According to r²SCAN+U, the (001) monoclinic KFePtO4 surface (P21/m) has a surface energy σ of 0.46 J/m^2.